Computed values

formula, symmetry, case, theory, remark, result
orthorhombic AgMo₃, "Immm, no. 71", -, PBEsol, -, cell volume per atom 15.7 Å3/atom
orthorhombic Ge₃Pt₄SiTi₄, "Amm2, no. 38", -, HSE06, -, theoretical smallest valence-to-conduction band gap at the same k-point 1.667 eV
tetragonal AlCd₂LiSe₄, "I-4, no. 82", at a pressure of 4 GPa, r2SCAN, -, dilatation ΔV/V -7.174 %
hexagonal AsGaHf₄N₂, "P-6m2, no. 187", -, PBEsol, -, ρ(300 K) 40.3 μΩ·cm
rhombohedral hafnium disulphide, "R-3m, no. 166", at a pressure of 0.5 GPa, GW (G0W0@r2SCAN), -, theoretical smallest valence-to-conduction band gap at the same k-point 3.325 eV
monoclinic strontium tungstate, "P2/c, no. 13", -, HSE06, -, theoretical smallest valence-to-conduction band gap at the same k-point 4.921 eV
cubic Al₈HgPt₃, "Pm-3m, no. 221", -, OFR2, doubtful, electronic DOS in a window of about ±0.4 eV centered on the Fermi energy 0.401 states/eV per atom
YHf2N3, P-3m1, "+2% uniaxial strain along [0001], other dimensions held", r2SCAN+D3(BJ)-ATM, -, theoretical energy band gap 0.00 eV
monoclinic CdPb₃Se₄, "C2/m, no. 12", -, PBEsol, -, bulk modulus 56 GPa
orthorhombic AgSb₂Sn, "Cmmm, no. 65", -, HSE06, -, cell volume per atom 26.1 Å3/atom
monoclinic HgSe₂Zn, "Cm, no. 8", -, PET-OMat-S+D3(BJ) (machine-learned potential), -, "modulus of rigidity (Hill average) 17.94 GPa; Young's modulus (Voigt–Reuss–Hill average) 48.40 GPa; Γ-point frequency of the computational cell's topmost phonon branch 208.1 cm⁻¹; E_mix (ref. ZnSe and HgSe, both P63mc) 20.27 meV/atom; Poisson's ratio (Hill) 0.349; polycrystalline longitudinal elastic wave velocity vl 3.374 km s⁻¹"
orthorhombic Al₃As₂P, "Imm2, no. 44", -, MN12-SX, -, theoretical energy band gap 2.19 eV
rhombohedral AlGaIn₃N₅, "R3m, no. 160", ε_biax = +1.5% in the (10-10) plane, evGW0@r2SCAN, -, theoretical smallest valence-to-conduction band gap at the same k-point 0.768 eV
Pd7In, I4/mmm, -, PBEsol, -, theoretical energy band gap 0.00 eV
hexagonal Be₂V, "P6₃/mmc, no. 194", in the unit cell of Be₂Mo, HSE06, -, electronic DOS in a window of about ±0.4 eV centered on the Fermi energy 0.493 states/eV per atom
HfTiSi, P4/nmm, +1.6% uniaxial strain along [110], WC, -, electronic DOS in a window of about ±0.2 eV centered on the Fermi energy 0.834 states/eV per atom
Hf2SnSSe5, P3m1, +1.6% uniaxial strain along [11-20], RS-DDH, -, theoretical smallest valence-to-conduction band gap at the same k-point 1.748 eV
tetragonal Al₂Co₂MoNi, "I4mm, no. 107", -, PBEsol+SOC, -, net magnetic moment μ 0.07 μB/atom
tetragonal AgBiCl₈Cr₂, "I422, no. 97", -, r2SCAN+rVV10, not the ground state, cell volume per atom 23.1 Å3/atom
tetragonal NiRh₂W, "I4/mmm, no. 139", -, r2SCAN, -, formation energy from the elements -0.18 eV/atom
SrLaCo, Cmcm, -, PBEsol+SOC, -, theoretical energy band gap 0.00 eV
Ag4SnSb, P4/mmm, -, PET-OMat-S (machine-learned potential), -, lowest zone-center optical phonon frequency (negative if imaginary) 44.51 cm⁻¹
rhombohedral S₂Sb₂Te, "R3m, no. 160", -, r2SCAN+rVV10, -, a-axis lattice constant 4.026 Å; unit cell dimension c 28.71 Å; mass density 5.379 g/cc; avg. NN distance rNN 2.828 Å
orthorhombic Cd₅MgTe₆, "C222, no. 21", sheared by +3% between the [010] and [001] axes, PBEsol, -, E_strain 1.818 meV/atom; shear stress component 0.571 GPa
Mg2Cd3ZnTe6, P-4m2, -, PBEsol, -, bulk modulus 41 GPa
orthorhombic Bi₄O₄SeTe, "Cmmm, no. 65", -, PBEsol, -, "modulus of rigidity (Hill average) 36.82 GPa; Young's modulus (Voigt–Reuss–Hill average) 96.27 GPa; Γ-point frequency of the computational cell's topmost phonon branch 452.2 cm⁻¹; E_mix (ref. Bi₂O₂Se and Bi₂O₂Te, both I4/mmm) 8.259 meV/atom; Poisson's ratio (Hill) 0.307; polycrystalline longitudinal elastic wave velocity vl 3.710 km s⁻¹"
LiHF, C2/m, -, PBEsol, doubtful, cell volume per atom 8.5 Å3/atom
trigonal barium calcium tantalate, "P-3m1, no. 164", sheared by +1.5% between the [1-100] and [11-20] axes, r2SCAN, without LO-TO splitting, maximum zone-center phonon frequency (no LO-TO splitting) 827 cm⁻¹
monoclinic CdMgS₂Se₂Zn₂, "Pm, no. 6", -, MS-B86bl, -, formation energy from the elements -0.79 eV/atom
SrMg2TeO6, R-3, at 5 GPa, DD-RSH-CAM, -, theoretical smallest valence-to-conduction band gap at the same k-point 7.649 eV
cadmium germanium phosphide chalcopyrite, -, -, PET-MAD-S 1.6 (machine-learned potential), without LO-TO splitting, maximum zone-center phonon frequency (no LO-TO splitting) 374 cm⁻¹
tetragonal Ru₂Si₄TiV, "P4/mmm, no. 123", in the unit cell of TiVNi₂Si₄, r2SCAN, -, theoretical energy band gap 0.00 eV